HSE06 with spin–orbit coupling gives p-type carriers in hexagonal LaO3H3 a 300 K Seebeck coefficient when doped to 1e+18 carriers per cubic centimeter of 528 uV/K, a 300 K Seebeck coefficient when doped to 1e+19 carriers per cubic centimeter of 332 uV/K, a 300 K Seebeck coefficient when doped to 1e+20 carriers per cubic centimeter of 152 uV/K and a 300 K Seebeck coefficient when doped to 1e+21 carriers per cubic centimeter of 53 uV/K.
r2SCAN with spin–orbit coupling gives p-type carriers in Sc2P3N7 (space group No. 113) a 300 K Seebeck coefficient when doped to 1e+18 carriers per cubic centimeter of 646 uV/K, a 300 K Seebeck coefficient when doped to 1e+19 carriers per cubic centimeter of 448 uV/K, a 300 K Seebeck coefficient when doped to 1e+20 carriers per cubic centimeter of 253 uV/K and a 300 K Seebeck coefficient when doped to 1e+21 carriers per cubic centimeter of 93 uV/K.
r2SCAN with spin–orbit coupling predicts that holes in Bi2GeO5 (space group C2/c) (remark: The holes are so heavy that they may hop rather than move in bands, which the calculation assumes) has a 300 K Seebeck coefficient when doped to 1e+18 carriers per cubic centimeter of 770 uV/K, a 300 K Seebeck coefficient when doped to 1e+19 carriers per cubic centimeter of 572 uV/K, a 300 K Seebeck coefficient when doped to 1e+20 carriers per cubic centimeter of 373 uV/K and a 300 K Seebeck coefficient when doped to 1e+21 carriers per cubic centimeter of 168 uV/K.
HSE06 with spin–orbit coupling predicts that electrons in the conduction band of Rb2GeS3 (space group No. 12) has a 300 K Seebeck coefficient when doped to 1e+18 carriers per cubic centimeter of -515 uV/K, a 300 K Seebeck coefficient when doped to 1e+19 carriers per cubic centimeter of -319 uV/K, a 300 K Seebeck coefficient when doped to 1e+20 carriers per cubic centimeter of -142 uV/K and a 300 K Seebeck coefficient when doped to 1e+21 carriers per cubic centimeter of -38 uV/K.
r2SCAN with spin–orbit coupling predicts that holes in SrCaMgAsP (space group Cmc21) has a 300 K Seebeck coefficient when doped to 1e+18 carriers per cubic centimeter of 449 uV/K, a 300 K Seebeck coefficient when doped to 1e+19 carriers per cubic centimeter of 258 uV/K, a 300 K Seebeck coefficient when doped to 1e+20 carriers per cubic centimeter of 114 uV/K and a 300 K Seebeck coefficient when doped to 1e+21 carriers per cubic centimeter of 43 uV/K.
HSE06 with spin–orbit coupling gives p-type carriers in CuKS (space group No. 62) a 300 K Seebeck coefficient when doped to 1e+18 carriers per cubic centimeter of 697 uV/K, a 300 K Seebeck coefficient when doped to 1e+19 carriers per cubic centimeter of 498 uV/K, a 300 K Seebeck coefficient when doped to 1e+20 carriers per cubic centimeter of 299 uV/K and a 300 K Seebeck coefficient when doped to 1e+21 carriers per cubic centimeter of 93 uV/K.
HSE06 with spin–orbit coupling predicts that p-type carriers in Ca2BN2F (space group No. 62) has a 300 K Seebeck coefficient when doped to 1e+18 carriers per cubic centimeter of 522 uV/K, a 300 K Seebeck coefficient when doped to 1e+19 carriers per cubic centimeter of 325 uV/K, a 300 K Seebeck coefficient when doped to 1e+20 carriers per cubic centimeter of 145 uV/K and a 300 K Seebeck coefficient when doped to 1e+21 carriers per cubic centimeter of 32 uV/K.
HSE06 with spin–orbit coupling predicts that electrons in Ca2Mg(PO4)2·2H2O (space group P-1) has a 300 K Seebeck coefficient when doped to 1e+18 carriers per cubic centimeter of -398 uV/K, a 300 K Seebeck coefficient when doped to 1e+19 carriers per cubic centimeter of -208 uV/K and a 300 K Seebeck coefficient when doped to 1e+20 carriers per cubic centimeter of -66 uV/K.
r2SCAN with spin–orbit coupling gives electrons in the conduction band of AlInBa2O5 (space group No. 194) a 300 K Seebeck coefficient when doped to 1e+18 carriers per cubic centimeter of -396 uV/K, a 300 K Seebeck coefficient when doped to 1e+19 carriers per cubic centimeter of -208 uV/K and a 300 K Seebeck coefficient when doped to 1e+20 carriers per cubic centimeter of -68 uV/K.
r2SCAN with spin–orbit coupling gives electrons in the conduction band of BiRbS2 (space group No. 166) (remark: The undoped crystal's own electrons and holes change the coefficient by 10 μV/K or more up to 10¹⁸ per cm³ at 900 K, and the second set's often at heavier doping and lower temperature too. Those values hang on the gap, and on giving electrons and holes the same relaxation time. r2SCAN usually makes a gap too narrow. HSE06 gives these bands a gap of 1.49 eV) a 300 K Seebeck coefficient when doped to 1e+18 carriers per cubic centimeter of -392 uV/K, a 300 K Seebeck coefficient when doped to 1e+19 carriers per cubic centimeter of -205 uV/K and a 300 K Seebeck coefficient when doped to 1e+20 carriers per cubic centimeter of -75 uV/K.
r2SCAN with spin–orbit coupling predicts that p-type carriers in Al2SiTe (space group No. 122) (remark: The undoped crystal's own electrons and holes change the coefficient by 10 μV/K or more up to 10¹⁸ per cm³ at 900 K, and the second set's often at heavier doping and lower temperature too. Those values hang on the gap, and on giving electrons and holes the same relaxation time. r2SCAN usually makes a gap too narrow. HSE06 gives these bands a gap of 1.45 eV) has a 300 K Seebeck coefficient when doped to 1e+18 carriers per cubic centimeter of 444 uV/K, a 300 K Seebeck coefficient when doped to 1e+19 carriers per cubic centimeter of 266 uV/K, a 300 K Seebeck coefficient when doped to 1e+20 carriers per cubic centimeter of 136 uV/K and a 300 K Seebeck coefficient when doped to 1e+21 carriers per cubic centimeter of 50 uV/K.
HSE06 with spin–orbit coupling gives p-type carriers in ScAgSeS (space group No. 160) a 300 K Seebeck coefficient when doped to 1e+18 carriers per cubic centimeter of 392 uV/K, a 300 K Seebeck coefficient when doped to 1e+19 carriers per cubic centimeter of 205 uV/K, a 300 K Seebeck coefficient when doped to 1e+20 carriers per cubic centimeter of 77 uV/K and a 300 K Seebeck coefficient when doped to 1e+21 carriers per cubic centimeter of 42 uV/K.
r2SCAN with spin–orbit coupling predicts that p-type carriers in InScS3 (space group No. 36) has a 300 K Seebeck coefficient when doped to 1e+18 carriers per cubic centimeter of 478 uV/K, a 300 K Seebeck coefficient when doped to 1e+19 carriers per cubic centimeter of 282 uV/K, a 300 K Seebeck coefficient when doped to 1e+20 carriers per cubic centimeter of 111 uV/K and a 300 K Seebeck coefficient when doped to 1e+21 carriers per cubic centimeter of 32 uV/K.
r2SCAN with spin–orbit coupling gives electrons in InAlTeO6 (space group P-31c) a 300 K Seebeck coefficient when doped to 1e+18 carriers per cubic centimeter of -341 uV/K, a 300 K Seebeck coefficient when doped to 1e+19 carriers per cubic centimeter of -158 uV/K and a 300 K Seebeck coefficient when doped to 1e+20 carriers per cubic centimeter of -43 uV/K.
r2SCAN with spin–orbit coupling predicts that p-type carriers in Al3AsTe3 (space group No. 8) (remark: The undoped crystal's own electrons and holes change the coefficient by 10 μV/K or more up to 10¹⁹ per cm³ at 900 K, and the second set's often at heavier doping and lower temperature too. Those values hang on the gap, and on giving electrons and holes the same relaxation time. r2SCAN usually makes a gap too narrow. HSE06 gives these bands a gap of 1.13 eV) has a 300 K Seebeck coefficient when doped to 1e+18 carriers per cubic centimeter of 563 uV/K, a 300 K Seebeck coefficient when doped to 1e+19 carriers per cubic centimeter of 365 uV/K, a 300 K Seebeck coefficient when doped to 1e+20 carriers per cubic centimeter of 175 uV/K and a 300 K Seebeck coefficient when doped to 1e+21 carriers per cubic centimeter of 31 uV/K.
r2SCAN with spin–orbit coupling predicts that electrons in SnBS3 (space group P21/c) has a 300 K Seebeck coefficient when doped to 1e+18 carriers per cubic centimeter of -513 uV/K, a 300 K Seebeck coefficient when doped to 1e+19 carriers per cubic centimeter of -317 uV/K, a 300 K Seebeck coefficient when doped to 1e+20 carriers per cubic centimeter of -142 uV/K and a 300 K Seebeck coefficient when doped to 1e+21 carriers per cubic centimeter of -48 uV/K.
r2SCAN with spin–orbit coupling predicts that p-type carriers in Al2Ca5P6 (space group No. 55) (remark: The undoped crystal's own electrons and holes change the coefficient by 10 μV/K or more up to 10¹⁹ per cm³ at 900 K, and the second set's often at heavier doping and lower temperature too. Those values hang on the gap, and on giving electrons and holes the same relaxation time. r2SCAN usually makes a gap too narrow. HSE06 gives these bands a gap of 1.19 eV) has a 300 K Seebeck coefficient when doped to 1e+18 carriers per cubic centimeter of 585 uV/K, a 300 K Seebeck coefficient when doped to 1e+19 carriers per cubic centimeter of 387 uV/K, a 300 K Seebeck coefficient when doped to 1e+20 carriers per cubic centimeter of 190 uV/K and a 300 K Seebeck coefficient when doped to 1e+21 carriers per cubic centimeter of 15 uV/K.
r2SCAN with spin–orbit coupling gives holes in Hf2N2S (space group Immm) a 300 K Seebeck coefficient when doped to 1e+18 carriers per cubic centimeter of 486 uV/K, a 300 K Seebeck coefficient when doped to 1e+19 carriers per cubic centimeter of 292 uV/K, a 300 K Seebeck coefficient when doped to 1e+20 carriers per cubic centimeter of 125 uV/K and a 300 K Seebeck coefficient when doped to 1e+21 carriers per cubic centimeter of 22 uV/K.
HSE06 with spin–orbit coupling gives p-type carriers in InYSe2 (space group No. 166) a 300 K Seebeck coefficient when doped to 1e+18 carriers per cubic centimeter of 310 uV/K, a 300 K Seebeck coefficient when doped to 1e+19 carriers per cubic centimeter of 134 uV/K and a 300 K Seebeck coefficient when doped to 1e+20 carriers per cubic centimeter of 37 uV/K.
r2SCAN with spin–orbit coupling gives electrons in AlGeTe (space group R-3m) (remark: The undoped crystal's own electrons and holes change the coefficient by 10 μV/K or more up to 10¹⁸ per cm³ at 900 K, and the second set's often at heavier doping and lower temperature too. Those values hang on the gap, and on giving electrons and holes the same relaxation time. r2SCAN usually makes a gap too narrow. HSE06 gives these bands a gap of 1.20 eV) a 300 K Seebeck coefficient when doped to 1e+18 carriers per cubic centimeter of -250 uV/K, a 300 K Seebeck coefficient when doped to 1e+19 carriers per cubic centimeter of -117 uV/K, a 300 K Seebeck coefficient when doped to 1e+20 carriers per cubic centimeter of -80 uV/K and a 300 K Seebeck coefficient when doped to 1e+21 carriers per cubic centimeter of -35 uV/K.
r2SCAN with spin–orbit coupling predicts that electrons in the conduction band of RhSc3C4 (space group No. 12) (remark: The undoped crystal's own electrons and holes change the coefficient by 10 μV/K or more up to 10²¹ per cm³ at 300 K, up to 10²¹ at 600 K and up to 10²¹ at 900 K, and the second set's often at heavier doping and lower temperature too. Those values, of which some even have their sign reversed, hang on the overlap, and on giving electrons and holes the same relaxation time. r2SCAN can close a real gap) has a 300 K Seebeck coefficient when doped to 1e+18 carriers per cubic centimeter of 17 uV/K, a 300 K Seebeck coefficient when doped to 1e+19 carriers per cubic centimeter of 17 uV/K, a 300 K Seebeck coefficient when doped to 1e+20 carriers per cubic centimeter of 15 uV/K and a 300 K Seebeck coefficient when doped to 1e+21 carriers per cubic centimeter of -13 uV/K.
HSE06 with spin–orbit coupling predicts that electrons in the conduction band of Sn2Te5 (space group No. 12) has a 300 K Seebeck coefficient when doped to 1e+18 carriers per cubic centimeter of -289 uV/K, a 300 K Seebeck coefficient when doped to 1e+19 carriers per cubic centimeter of -124 uV/K, a 300 K Seebeck coefficient when doped to 1e+20 carriers per cubic centimeter of -76 uV/K and a 300 K Seebeck coefficient when doped to 1e+21 carriers per cubic centimeter of -53 uV/K.
r2SCAN with spin–orbit coupling gives electrons in the conduction band of CaP7 (space group No. 14) (remark: The undoped crystal's own electrons and holes change the coefficient by 10 μV/K or more up to 10¹⁸ per cm³ at 900 K, and the second set's often at heavier doping and lower temperature too. Those values hang on the gap, and on giving electrons and holes the same relaxation time. r2SCAN usually makes a gap too narrow. HSE06 gives these bands a gap of 1.62 eV) a 300 K Seebeck coefficient when doped to 1e+18 carriers per cubic centimeter of -504 uV/K, a 300 K Seebeck coefficient when doped to 1e+19 carriers per cubic centimeter of -308 uV/K, a 300 K Seebeck coefficient when doped to 1e+20 carriers per cubic centimeter of -136 uV/K and a 300 K Seebeck coefficient when doped to 1e+21 carriers per cubic centimeter of -47 uV/K.
r2SCAN with spin–orbit coupling gives electrons in the conduction band of MgSr2H6 (space group No. 164) a 300 K Seebeck coefficient when doped to 1e+18 carriers per cubic centimeter of -548 uV/K, a 300 K Seebeck coefficient when doped to 1e+19 carriers per cubic centimeter of -352 uV/K, a 300 K Seebeck coefficient when doped to 1e+20 carriers per cubic centimeter of -168 uV/K and a 300 K Seebeck coefficient when doped to 1e+21 carriers per cubic centimeter of -49 uV/K.